With r2SCAN, we obtain for La3In3AlGe2 [No. 189] a La 5d projected DOS at the Fermi level (states/eV per La atom) of 0.58, a La 4f projected DOS at the Fermi level (states/eV per La atom) of 0.075, an In 5s projected DOS at the Fermi level (states/eV per In atom) of 0.062, an In 5p projected DOS at the Fermi level (states/eV per In atom) of 0.15, an Al 3p projected DOS at the Fermi level (states/eV per Al atom) of 0.13 and a Ge 4s projected DOS at the Fermi level (states/eV per Ge atom) of 0.031.

With r2SCAN, we obtain for Sr5GeSi2 [No. 140] a Sr 4d projected DOS at the Fermi level (states/eV per Sr atom) of 0.21, a Ge 4s projected DOS at the Fermi level (states/eV per Ge atom) of 0.005, a Ge 4p projected DOS at the Fermi level (states/eV per Ge atom) of 0.080 and a Si 3p projected DOS at the Fermi level (states/eV per Si atom) of 0.39.

With r2SCAN, we obtain for YSc5Zn4 [No. 123] an Y 4d projected DOS at the Fermi level (states/eV per Y atom) of 1.43, a Sc 3d projected DOS at the Fermi level (states/eV per Sc atom) of 1.16 and a Zn 3d projected DOS at the Fermi level (states/eV per Zn atom) of 0.019.

With r2SCAN, we obtain for Au2AgAl [No. 139] an Au 5d projected DOS at the Fermi level (states/eV per Au atom) of 0.075, an Ag 4d projected DOS at the Fermi level (states/eV per Ag atom) of 0.055 and an Al 3p projected DOS at the Fermi level (states/eV per Al atom) of 0.37.

Calculations on NbW2Mo3 [Imma] with r2SCAN yield a Nb 4d projected DOS at the Fermi level (states/eV per Nb atom) of 0.36, a W 5d projected DOS at the Fermi level (states/eV per W atom) of 0.33 and a Mo 4d projected DOS at the Fermi level (states/eV per Mo atom) of 0.38.

With r2SCAN+U+rVV10, we obtain for VTeF2 [No. 13] a V 3d projected DOS at the Fermi level (states/eV per V atom) of 0.20, a Te 5s projected DOS at the Fermi level (states/eV per Te atom) of 0.024, a Te 5p projected DOS at the Fermi level (states/eV per Te atom) of 0.53 and a F 2p projected DOS at the Fermi level (states/eV per F atom) of 0.008.

With r2SCAN, we obtain for ScHf2Co2 [No. 127] a Sc 3d projected DOS at the Fermi level (states/eV per Sc atom) of 0.99, a Hf 5d projected DOS at the Fermi level (states/eV per Hf atom) of 0.85 and a Co 3d projected DOS at the Fermi level (states/eV per Co atom) of 0.59.

Calculations on Mg4AuGe [No. 123] with r2SCAN yield an Au 5d projected DOS at the Fermi level (states/eV per Au atom) of 0.017, a Ge 4s projected DOS at the Fermi level (states/eV per Ge atom) of 0.036 and a Ge 4p projected DOS at the Fermi level (states/eV per Ge atom) of 0.48.

Calculations on NbW3 [No. 225] with r2SCAN yield a Nb 4d projected DOS at the Fermi level (states/eV per Nb atom) of 0.27 and a W 5d projected DOS at the Fermi level (states/eV per W atom) of 0.35.

With r2SCAN, we obtain for Gd4PdCd [No. 216] a Gd 5d projected DOS at the Fermi level (states/eV per Gd atom) of 0.82, a Gd 4f projected DOS at the Fermi level (states/eV per Gd atom) of 0.042, a Pd 4d projected DOS at the Fermi level (states/eV per Pd atom) of 0.13 and a Cd 4d projected DOS at the Fermi level (states/eV per Cd atom) of 0.014.

With r2SCAN, we obtain for Ag2Ga2Sn [No. 12] an Ag 4d projected DOS at the Fermi level (states/eV per Ag atom) of 0.059, a Ga 4s projected DOS at the Fermi level (states/eV per Ga atom) of 0.12, a Ga 4p projected DOS at the Fermi level (states/eV per Ga atom) of 0.28, a Sn 5s projected DOS at the Fermi level (states/eV per Sn atom) of 0.080 and a Sn 5p projected DOS at the Fermi level (states/eV per Sn atom) of 0.37.

With r2SCAN, we obtain for NiIrSb [No. 129] a Ni 3d projected DOS at the Fermi level (states/eV per Ni atom) of 0.13, an Ir 5d projected DOS at the Fermi level (states/eV per Ir atom) of 0.12, a Sb 5s projected DOS at the Fermi level (states/eV per Sb atom) of 0.020 and a Sb 5p projected DOS at the Fermi level (states/eV per Sb atom) of 0.077.